Computed values

Ba<sub>2</sub>SrI<sub>6</sub> [P-62m, hexagonal] was studied in r²SCAN+rVV10, where its formation energy equals -2.05 eV/atom. Ba6HgSn2 [P-62m] was studied in DFT (PBE), where its formation energy equals -0.48 eV/atom. AgBa2PF2 [P63/mmc] was studied in r2SCAN meta-GGA, where its formation energy equals -2.50 eV/atom. Pt<sub>3</sub>ZnGa<sub>2</sub> [P6/mmm, hexagonal] was studied in r2SCAN meta-GGA, where its formation energy equals -0.59 eV/atom. RbAgF<sub>2</sub> [Pmmn, orthorhombic] was studied in r2SCAN meta-GGA, where its formation energy equals -1.97 eV/atom. MgRh<sub>6</sub>P<sub>4</sub> [P-6m2, hexagonal] was studied in DFT (PBE), where its formation energy equals -0.75 eV/atom. Within r2SCAN meta-GGA, Ba2Ca2As [C2/m] is found to have a formation energy of -0.66 eV/atom. Within r²SCAN+rVV10, RbClF<sub>2</sub> [R-3m, rhombohedral] is found to have a formation energy of -1.90 eV/atom. Within r²SCAN+rVV10, BaAu<sub>2</sub>GeSe<sub>4</sub> [P-42<sub>1</sub>c, tetragonal] is found to have a formation energy of -0.77 eV/atom. Within r²SCAN+rVV10, ordered K<sub>0.5</sub>Na<sub>0.5</sub>Cl [Pmmn, orthorhombic] is found to have a formation energy of -2.18 eV/atom. As measured, LuF3 (orthorhombic, Pnma) has a formation enthalpy of -1701 kJ/mol. LuF3 [Pm-3m] (no spin) was studied in r2SCAN meta-GGA, where its formation energy equals -4.30 eV/atom. Ra<sub>2</sub>SbI [R-3m, rhombohedral] was studied in r²SCAN+rVV10, where its formation energy equals -1.56 eV/atom. Rb2MnF6 [Fm-3m] was studied in r2SCAN meta-GGA, where its formation energy equals -3.01 eV/atom. Within r2SCAN meta-GGA, Lu<sub>5</sub>YPd<sub>4</sub> [P4/mmm, tetragonal] is found to have a formation energy of -0.73 eV/atom. ScZrMo<sub>2</sub>C<sub>4</sub> [P-3m1, trigonal] was studied in DFT (PBEsol), where its formation energy equals -0.52 eV/atom. ErAuPb [F-43m, cubic] was studied in r2SCAN meta-GGA, where its formation energy equals -0.80 eV/atom. Within r2SCAN meta-GGA, Sr<sub>2</sub>BiNbO<sub>6</sub> [R3, rhombohedral] is found to have a formation energy of -2.69 eV/atom. Within r²SCAN+rVV10, Li<sub>7</sub>NBr<sub>4</sub> [Immm, orthorhombic] is found to have a formation energy of -1.30 eV/atom. ZrIBr [P2<sub>1</sub>/m, monoclinic] was studied in PBE+D3, where its formation energy equals -1.10 eV/atom. AgBiTi<sub>2</sub>O<sub>6</sub> [R3, rhombohedral] was studied in HSE06 hybrid DFT, where its formation energy equals -2.16 eV/atom. In the lab, As2O3 (P21/c) shows a formation enthalpy of -654.8 kJ/mol, or -1.357 eV/atom (claudetite (monoclinic)). Within HSE06+D3, claudetite I (arsenic trioxide) is found to have a formation energy of -1.19 eV/atom. NaCaBi [P6<sub>3</sub>/mmc, hexagonal] was studied in r²SCAN+rVV10, where its formation energy equals -0.83 eV/atom. K2MgZnF6 [Fm-3m] was studied in r²SCAN+U, where its formation energy equals -3.22 eV/atom. sodium thioarsenate [Cmc2<sub>1</sub>, orthorhombic] was studied in r2SCAN meta-GGA, where its formation energy equals -0.86 eV/atom. Within r2SCAN meta-GGA, BaMgScF7 (barium magnesium scandium fluoride) [Amm2] is found to have a formation energy of -4.09 eV/atom. KSnAs [R3m, rhombohedral] was studied in HSE06+D3, where its formation energy equals -0.46 eV/atom. Sc<sub>6</sub>ReSb<sub>2</sub> [P-62m, hexagonal] was studied in DFT (PBE), where its formation energy equals -0.61 eV/atom. MgIr2B2 [P4/nmm] was studied in r2SCAN meta-GGA, where its formation energy equals -0.37 eV/atom. LiBaHfO2N [Cmcm] was studied in r²SCAN+rVV10, where its formation energy equals -2.51 eV/atom. LuCuTe<sub>2</sub> [R3m, rhombohedral] was studied in r²SCAN+rVV10, where its formation energy equals -0.97 eV/atom. AuPbBi [P4/nmm, tetragonal] was studied in r2SCAN meta-GGA, where its formation energy equals -0.03 eV/atom. AcTc<sub>4</sub>Ga<sub>2</sub> [Cmmm, orthorhombic] was studied in r2SCAN meta-GGA, where its formation energy equals -0.29 eV/atom.